Computed values

Calculations on B3 AlAs ((001)-plane biaxial strain: +0.75%) with PET-OMat-S (machine-learned potential) yield a strain energy of 0.821 meV/atom and a direction-averaged in-plane stress σip (positive for tension) of 0.764 GPa.